DFT results

| crystal | case | functional | work function (5.9 per nm²) [eV] | mean Bader charge per adsorbate (5.9 per nm²) [e] | work function (7.1 per nm²) [eV] | mean Bader charge per adsorbate (7.1 per nm²) [e] | work function (8.3 per nm²) [eV] | mean Bader charge per adsorbate (8.3 per nm²) [e] |
|---|---|---|---|---|---|---|---|---|
| SiCl adlayer on the Ni(111) surface | A = 0.85 nm² | rev-vdW-DF2 | 5.09 | 0.49 | 5.12 | 0.53 | 5.03 | 0.53 |